Relaxed structures from a DFT study of a P vacancy near the interface of Al2O3 on In-terminated InP(001)

They can include metastable forms and reference structures, such as a clean host or a free molecule. Learned potentials proposed many of the starting structures, and made any amorphous part.

A periodic cell (Al116H4In112O196P95, charge +1), relaxed in HSE06:
523
Lattice="11.8136 11.8136 0 -11.8136 11.8136 0 0.3338 0.4991 31.6408" pbc="T T T"
In -5.385 5.702 0.025
O -3.965 10.81 0.111
O 7.875 10.825 0.108
In 0.51 11.932 0.073
In -11.307 11.952 0.076
In -2.847 14.873 0.147
In -2.835 3.062 0.162
In 2.742 3.329 0.239
In -0.311 6.292 0.172
In 2.735 15.128 0.236
In -0.331 18.12 0.172
In -5.756 11.839 0.44
In 6.069 11.836 0.436
In -2.908 9.209 0.886
In 8.913 9.221 0.9
In -8.895 9.093 0.986
In 2.93 9.08 0.963
P 4.51 4.755 1.563
P 4.504 16.556 1.566
P -1.533 4.651 1.705
P -4.41 13.585 1.702
P 7.406 13.584 1.704
P -1.54 16.461 1.694
P 1.533 1.718 1.821
P 1.357 7.419 1.844
P -4.51 7.476 1.777
P 7.304 7.48 1.763
P -1.195 10.762 1.848
P 1.528 13.519 1.82
P 1.348 19.232 1.846
P 10.627 10.771 1.86
P -7.282 10.631 2.046
P 4.533 10.627 2.03
In -5.925 15.083 3.14
In 5.885 15.076 3.145
In -0.007 3.195 3.186
In 3.052 6.079 3.218
In -2.858 12.113 3.195
In 8.954 12.114 3.201
In -0.009 15.005 3.178
In -2.98 17.904 3.246
In 3.048 17.887 3.217
In -2.976 6.091 3.256
In 0.03 9.111 3.304
In 0.029 20.923 3.313
In -5.852 8.985 3.364
In 5.962 8.985 3.354
In -8.854 12.143 3.381
In 2.961 12.137 3.374
P -1.463 1.773 4.747
P -4.45 4.641 4.734
P 1.528 4.628 4.68
P -1.47 7.59 4.71
P -4.331 10.572 4.678
P 7.48 10.568 4.677
P -7.293 13.596 4.737
P -1.464 13.586 4.742
P 4.517 13.589 4.737
P 1.523 16.435 4.677
P -4.446 16.456 4.733
P -1.474 19.398 4.71
P -7.409 7.585 4.782
P 4.41 7.588 4.78
P -10.282 10.562 4.788
P 1.53 10.564 4.783
In 0.054 6.131 6.148
In 0.007 0.247 6.184
In -2.955 3.203 6.215
In 2.986 3.195 6.203
In -5.889 6.124 6.221
In 5.932 6.129 6.216
In -2.907 9.095 6.192
In 8.903 9.09 6.191
In -5.832 12.044 6.158
In 5.977 12.038 6.157
In 0.011 12.066 6.185
In -2.947 15.019 6.217
In 2.981 15.002 6.203
In 0.051 17.937 6.15
In -8.833 9.097 6.262
In 2.983 9.105 6.253
P 1.504 1.711 7.665
P -1.445 4.686 7.652
P 4.452 4.663 7.691
P -4.406 7.633 7.666
P 1.484 7.615 7.678
P 7.41 7.629 7.673
P -7.326 10.595 7.668
P -1.451 10.578 7.674
P 4.486 10.592 7.673
P 10.363 10.571 7.674
P -4.399 13.518 7.688
P 1.504 13.524 7.674
P 7.408 13.514 7.686
P -1.437 16.493 7.662
P 4.443 16.471 7.692
P 1.487 19.412 7.683
In 0.011 3.188 9.111
In -2.911 6.167 9.125
In 2.981 6.155 9.126
In -5.88 9.104 9.146
In 0.007 9.095 9.146
In 5.937 9.104 9.147
In 8.884 12.038 9.147
In -8.827 12.056 9.133
In 2.984 12.051 9.142
In -5.876 15.004 9.148
In 0.026 15.006 9.141
In 5.918 14.989 9.148
In -2.903 17.977 9.133
In 0.004 20.89 9.143
In -2.914 12.053 9.159
In 2.969 17.943 9.153
P -4.408 4.694 10.586
P 1.474 4.695 10.588
P -1.454 7.622 10.649
P 4.457 7.605 10.619
P -4.41 10.58 10.619
P 1.47 10.591 10.615
P 7.41 10.568 10.633
P -7.368 13.542 10.625
P -1.436 13.534 10.63
P 4.444 13.525 10.638
P 10.365 13.534 10.614
P -4.379 16.491 10.605
P 1.492 16.482 10.633
P 4.457 19.42 10.609
P 1.496 22.378 10.595
P -1.442 19.419 10.657
In 2.949 3.24 12.024
In 2.934 9.082 12.027
In 8.865 15.032 12.038
In 0.031 6.133 12.103
In 5.991 6.167 12.079
In -2.952 9.103 12.099
In 8.866 9.076 12.101
In 11.819 12.012 12.062
In -5.856 12.087 12.085
In 0.019 12.063 12.141
In 5.945 12.064 12.093
In -2.889 15.043 12.093
In 2.947 14.994 12.102
In 0.039 17.937 12.146
In 5.945 17.966 12.096
In 2.942 20.867 12.052
P 1.492 1.761 13.522
P 4.474 4.642 13.544
P 4.43 10.523 13.479
P -7.387 10.561 13.452
P -4.389 13.594 13.538
P 7.431 13.579 13.55
P 4.478 16.451 13.544
P -1.499 4.7 13.601
P -4.395 7.609 13.593
P 7.44 7.592 13.633
P 1.428 7.675 13.62
P -1.542 10.618 13.565
P 10.326 10.573 13.564
P 1.477 13.567 13.622
P -1.414 16.454 13.635
P 1.502 19.446 13.617
In -0.342 2.862 14.841
In 3.265 6.428 14.781
In 2.986 12.001 14.942
In -8.803 12.063 14.902
In -5.868 9.194 14.954
In 5.963 9.183 14.986
In 8.851 12.065 15.028
In 3.016 17.916 15.004
In -0.242 9.066 15.093
In -2.917 12.194 15.096
In -5.834 15.03 15.065
In 5.911 14.984 15.062
In -2.821 17.959 15.141
In -0.116 20.835 15.068
In -2.922 6.189 15.171
In -0.101 14.897 15.215
P 1.368 22.566 16.329
P 1.341 10.648 16.374
P -4.608 10.817 16.448
P 4.675 13.203 16.427
P -7.2 13.332 16.407
P 4.566 19.412 16.43
P 7.275 10.747 16.483
P 1.654 16.368 16.516
P 4.602 7.597 16.563
P -4.294 16.369 16.597
P 7.4 16.405 16.609
P -1.385 7.503 16.706
P -1.317 13.274 16.722
P 10.352 13.411 16.683
P -1.278 19.277 16.7
In 2.933 20.973 17.426
In 8.858 9.097 17.502
In -3.059 9.156 17.515
In 2.818 9.029 17.551
In 3.064 14.591 17.661
In -8.735 14.771 17.669
In -5.517 6.445 17.937
In -5.355 18.185 17.951
In -2.876 14.673 18.115
In 1.886 5.509 18.248
In -11.435 12.217 18.187
In 8.786 14.833 18.154
O 1.47 7.562 18.353
O 1.512 19.732 18.352
In -5.776 12.138 18.468
In 6.073 12.142 18.459
O -4.562 8.111 18.591
O 7.305 8.108 18.563
In 1.255 17.733 18.568
O 1.495 2.065 18.745
In 1.044 11.691 18.676
O 1.581 13.689 18.885
O 7.765 13.224 19.148
O 2.746 10.364 19.169
O -4.068 13.18 19.15
O -7.34 15.112 19.179
O 4.366 15.139 19.174
H -2.225 4.016 19.302
O -9.196 10.148 19.292
O 8.653 10.211 19.337
H -2.312 15.785 19.308
O -3.256 10.218 19.381
O 3.438 5.951 19.697
O -7.513 12.48 19.749
O 3.191 17.759 19.726
Al 0.783 8.164 19.831
O -6.239 10.224 19.806
O 5.669 10.248 19.804
O 4.375 12.515 19.769
Al 1.289 20.74 19.767
O 0.804 4.605 19.898
O -0.635 9.169 19.934
Al -4.735 9.279 19.917
Al 7.168 9.281 19.894
O 5.917 17.69 19.939
O 0.706 16.315 19.994
Al -7.123 16.587 20.044
Al 4.502 16.625 20.028
O -5.703 17.627 19.963
O -0.396 21.14 20.002
O 11.524 11.794 20.085
Al 1.127 2.895 20.253
Al -1.782 10.632 20.34
Al 10.108 10.635 20.324
Al -7.887 10.827 20.312
Al 4.022 10.86 20.307
O -0.208 11.597 20.291
Al 1.12 14.625 20.305
O 0.081 18.791 20.747
Al -7.43 14.012 20.766
Al 4.371 14.036 20.783
O -0.061 7.01 20.878
O 2.223 8.292 20.942
O -0.41 2.482 21.002
Al -3.872 13.202 20.955
Al 7.943 13.232 20.963
O -0.423 14.199 21.026
O -5.573 13.975 21.143
O 6.232 14.003 21.139
O 2.321 20.175 21.108
O 2.605 2.9 21.228
Al 3.107 6.813 21.185
Al 2.999 18.608 21.249
O -2.305 12.244 21.321
O 9.515 12.266 21.334
O 2.588 14.687 21.296
Al 0.442 5.458 21.391
O -4.729 8.225 21.395
O 7.181 8.221 21.36
Al 0.408 17.271 21.445
Al -5.68 6.699 21.536
Al 6.24 6.704 21.537
Al -0.827 20.138 21.524
Al -1.007 8.38 21.633
O -7.063 15.808 21.618
O 4.708 15.825 21.602
O -2.236 21.357 21.619
O -2.346 9.615 21.704
O -3.299 14.837 21.719
O 8.51 14.872 21.702
Al 11.349 12.613 21.801
O 3.17 10.616 21.932
Al -0.468 12.554 21.864
O -8.661 10.664 21.987
Al -1.582 3.251 22.13
O 2.125 5.623 22.107
O 4.571 6.901 22.108
O -4.536 11.929 22.142
O 7.29 11.958 22.141
Al -1.572 15.016 22.14
Al 6.68 15.472 22.145
Al -5.09 15.452 22.154
O 2.075 17.414 22.209
O 4.486 18.67 22.158
O -0.934 4.892 22.366
O 4.265 12.92 22.363
O -7.549 12.97 22.355
O -0.946 16.662 22.406
Al 2.103 9.246 22.494
O -10.596 12.727 22.544
O 6.879 17.245 22.538
Al 3.056 4.051 22.595
O 0.291 9.102 22.65
O 1.222 12.67 22.589
Al 3.031 15.845 22.647
O -4.896 17.229 22.556
O -1.959 19.183 22.624
Al 2.152 21.086 22.64
O -2.082 7.393 22.671
Al -3.477 8.585 22.731
Al -3.34 20.379 22.676
O 0.343 20.893 22.687
Al -5.876 12.858 22.829
Al 5.936 12.86 22.836
Al -2.902 11.474 23.016
Al 8.938 11.516 23.01
Al -8.983 12.14 23
Al 2.835 12.066 23.029
O 10.832 11.47 23.212
O -1.023 11.456 23.27
O -0.869 2.304 23.444
O -0.863 14.076 23.462
Al -1.63 6.008 23.638
O -5.344 14.463 23.594
O 6.47 14.471 23.585
O 1.572 3.729 23.743
O 2.827 8.067 23.666
Al -1.612 17.815 23.651
O 1.572 15.499 23.804
O 2.851 19.897 23.79
O 4.115 4.736 23.882
O -3.368 9.977 23.913
O 8.523 9.978 23.852
O 4.112 16.526 23.908
Al 0.996 2.04 23.957
Al 3.786 6.546 23.988
Al -0.044 10.24 23.999
Al 1.013 13.811 23.986
Al 3.754 18.338 24.021
O -4.224 19.516 24.007
Al -0.056 22.045 23.988
O -4.303 7.699 24.064
O 1.794 10.328 24.173
O -3.035 12.903 24.158
O 8.794 12.924 24.157
O 1.778 22.146 24.249
Al -4.648 6 24.253
Al -4.627 17.831 24.257
O -2.941 5.182 24.437
O -9.065 13.05 24.543
O -2.928 17.009 24.466
O -0.153 6.353 24.571
O -5.707 12.223 24.598
O 6.128 12.233 24.601
O 2.767 13.011 24.563
O -0.141 18.147 24.6
O 5.292 6.86 24.836
Al -4.526 13.521 24.818
Al 7.295 13.54 24.811
Al 1.136 5.109 24.853
Al 1.127 16.889 24.891
O 5.251 18.628 24.896
Al -1.574 13.429 25.111
Al 10.243 13.463 25.112
Al 2.378 8.933 25.157
Al -3.703 8.944 25.335
Al 8.15 8.96 25.285
Al 2.366 20.77 25.257
O 0.214 1.437 25.416
O 2.566 5.975 25.356
O -0.845 9.562 25.409
O 0.212 13.216 25.434
Al -6.805 16.322 25.384
Al 4.995 16.36 25.424
O -5.078 16.569 25.416
O 6.735 16.565 25.428
O 2.561 17.744 25.403
O -0.84 21.38 25.413
O -5.505 9.558 25.632
O 6.345 9.573 25.587
O -2.413 7.587 25.76
O -2.399 19.408 25.757
Al -3.344 4.133 25.911
Al -0.491 7.767 25.861
Al -3.345 15.936 25.909
Al -0.487 19.572 25.876
O -1.641 3.337 25.976
Al 5.392 8.17 26.04
O -1.652 15.121 25.985
Al -6.447 8.146 26.081
Al -5.777 11.238 26.079
Al 6.064 11.243 26.079
Al -8.167 13.199 26.07
Al 3.66 13.2 26.087
O -7.238 14.755 26.136
O 7.796 14.312 26.249
O 4.574 14.769 26.159
O 1.223 8.312 26.311
O 3.701 8.744 26.279
O -4.037 14.306 26.253
O 1.012 4.294 26.433
O 1.208 20.116 26.383
O 3.689 20.551 26.372
O -2.13 12.273 26.508
O 9.704 12.291 26.501
O 0.995 16.085 26.477
O -7.286 11.816 26.757
O 4.552 11.815 26.762
O -3.254 9.715 26.921
O 8.571 9.734 26.887
Al -1.58 10.516 26.893
Al 10.246 10.525 26.885
Al 0.714 0.983 27.004
O 4.465 5.314 26.979
Al 0.718 12.786 27.023
O 4.46 17.129 27.037
Al 2.59 5.095 27.129
Al -0.424 3.604 27.238
Al -2.506 6.649 27.248
O -0.739 6.551 27.195
O 6.553 7.451 27.225
O 0.21 11.172 27.245
Al 2.579 16.888 27.167
O -0.752 18.349 27.204
Al -2.516 18.46 27.237
O 0.222 22.995 27.243
O -5.278 7.446 27.269
O 2.36 13.241 27.327
O -9.46 13.256 27.312
Al -0.449 15.397 27.259
O -3.191 5.055 27.447
O -4.921 12.09 27.423
O 6.915 12.096 27.424
O -3.196 16.864 27.445
Al -3.428 13.104 27.608
Al 8.402 13.112 27.605
Al 2.575 8.103 27.684
Al 2.565 19.895 27.757
Al -7.039 15.459 27.889
Al 4.778 15.452 27.917
O -0.302 2.011 28.047
O 1.909 6.447 28.076
O -0.311 13.804 28.063
O 1.897 18.235 28.122
Al 5.535 6.327 28.233
Al 7.653 8.872 28.244
Al -4.165 8.849 28.282
Al 5.526 18.134 28.286
O 3.038 3.805 28.355
O -1.015 9.417 28.421
O 3.038 15.598 28.388
O -1.019 21.251 28.424
O 4.145 7.567 28.462
Al -6.462 12.187 28.547
Al 5.365 12.174 28.545
O 4.131 19.361 28.543
Al 0.264 6.151 28.553
O 6.083 9.68 28.614
O -6.966 13.9 28.639
O -5.687 16.443 28.619
Al 0.241 17.943 28.566
O -2.982 7.467 28.678
O -5.716 9.672 28.675
O 4.858 13.887 28.651
O 6.135 16.436 28.651
O -2.99 19.297 28.657
O -0.141 4.447 28.811
O 1.985 9.53 28.81
Al 0.388 10.365 28.773
O -3.282 14.499 28.762
O 8.55 14.505 28.761
O -0.174 16.242 28.834
Al 0.388 22.194 28.779
Al -8.782 13.746 28.943
Al -3.963 16.073 28.91
Al 7.863 16.076 28.92
O 1.976 21.345 28.852
Al 3.039 13.731 28.958
O -2.638 12.134 29.059
O 9.196 12.145 29.053
O 3.671 11.943 29.343
O -8.154 11.954 29.339
Al -1.181 13.033 29.434
Al 10.643 13.059 29.424
Al 5.149 8.549 29.534
Al -6.663 8.546 29.584
Al -1.804 8.395 29.685
Al -1.816 20.221 29.674
O -0.332 7.118 29.816
O -3.33 9.543 29.776
O 8.466 9.554 29.75
O -0.358 18.926 29.817
O 6.061 7.074 29.918
Al 3.003 10.492 29.943
O -0.045 11.706 29.904
O -0.034 23.545 29.901
O -5.739 7.074 29.957
Al -8.811 10.508 29.965
Al -3.812 11.2 29.992
Al 8.026 11.215 29.991
O -5.4 12.042 30.031
O 6.426 12.028 30.029
O 1.714 2.167 30.146
Al 0.551 3.509 30.178
O 1.706 13.954 30.152
Al 0.54 15.299 30.187
O -3.721 4.829 30.635
O -3.736 16.644 30.623
O -0.927 2.513 30.725
O -7.674 9.371 30.713
O 4.141 9.35 30.682
O -0.938 14.302 30.734
H 4.247 14.835 30.867
H -7.565 14.868 30.853
O 1.264 4.75 31.206
O 1.259 16.54 31.209
O -1.454 8.419 31.44
O -9.717 10.844 31.426
O 2.091 10.816 31.403
O -1.46 20.257 31.428
In -5.062 18.029 31.637
